Computed values

one-shot HSE06 on r2SCAN+rVV10 orbitals and geometries predicts that an unsupported 5-cation-layer HfO$_2$ (211) slab cleaved from the antipolar Pbca phase (Miller indices referred to a 10.0 × 5.2 × 5.0 Å cell, 4 H$_2$O adsorbed per 89 Å² surface cell on each side) (remark: not checked against measurements) has a ΔE vs. bulk m-phase (P21/c) and free H$_2$O at 0 K of 161.3 meV per cation and a bulk energy of the parent phase with respect to monoclinic P21/c bulk of 56.9 meV per cation.

harmonic transition-state theory on optB88-vdW//rev-vdW-DF2 gives the elementary step H* + Ru(CH3CH(CH2)CH3)F4* → CH3CH(CH3)CH3* + RuF4* on RuAl(100) (Al termination) (remark: the same calculation in rev-vdW-DF2 missed its lab check on barriers; the saddle is only one stage's, and another may be higher; a much lower path may exist; DFT didn't follow the whole path) a log10 of the forward rate constant in s⁻¹ at 200 °C, per site at unit coverages of -1.4, a log10 of the forward rate constant in s⁻¹ at 300 °C, per site at unit coverages of 1.1, a log10 of the forward rate constant in s⁻¹ at 400 °C, per site at unit coverages of 2.8 and a log10 of the reverse rate constant in s⁻¹ at 300 °C, per site at unit coverages of -2.6.

HSE06 on r2SCAN geometries gives an O atom (bonded to 2 In, 1 Ga and 1 Zn at 1.90 to 2.26 Å) in low-density amorphous InGaZnO$_4$ (5.24 g/cm³) (defect-free quenched configuration #5) (remark: such values missed their lab check; a learned potential made the glass) a C_Q(¹⁷O) of -2.27 MHz.

r2SCAN-D4//ωB97X-D3(BJ) predicts that the dissociative attachment process e + Si(O)H(OH) → H + SiO(OH)⁻ in the gas phase (remark: not checked against measurements) has a minimum energy thermochemically required for the reaction at 0 K of 1.23 eV.

HSE06-D3(BJ)//r2SCAN+rVV10 with a ωB97M-V cluster correction gives the etch step (*Si)GeF3 + *Si-F → *Si + *Si + GeF4(g) (GeF4 leaving, with a neighbour's F; once the site has reacted with 2 F2) on Si0.5Ge0.5(100)-(2×1), with one F on each dimer atom (at a site where one Ge atom starts bonded to F at 1.70, F at 1.74, F at 1.75, Si at 2.38 Å, 1.22 nm² cell) (remark: r2SCAN+rVV10 missed its lab check on barriers; a higher saddle may lie on the way; a lower path may exist; one random arrangement of the alloy; other bonds change too; the saddle covers only a later part of the step) an E$_a$ of 2.80 eV and a max_(i<j) (E$_j$ − E$_i$) along the reaction path, including desorption of 2.80 eV.

r2SCAN gives Al on Si's site next to F on O's site in α-quartz SiO2 (P3221) (charge 0, atom: O with 1 Si at 1.59 Å and 1 Al at 1.70 Å, 1.7 Å from the defect) a QTAIM atomic charge of O in the ground state of -1.61 e and a change in O Bader charge relative to the perfect crystal of 0.01 e.

rev-vdW-DF2 gives NbF* + * → Nb* + F* on Si-terminated NbSi$_2$(10$\bar{1}$2), with * a surface site (remark: this method missed its lab check; the saddle has no imaginary mode on a rigid slab; an earlier saddle may be higher; the top lies below the separated reactants or products) an activation barrier relative to the adsorbed reactant of 0.83 eV.

TASK on r2SCAN geometries gives SnO$_2$:Mo (P42/mnm, 2.08% of Sn sites, [Mo] = 5.7×10²⁰ cm⁻³) (periodic neutral impurities, r2SCAN lattice of the undoped host, spin-orbit coupling neglected) (remark: not checked against measurements) a molybdenum character of the conduction band edge of 0.3 % and a conduction band edge spin splitting (minority minus majority) of 0.011 eV.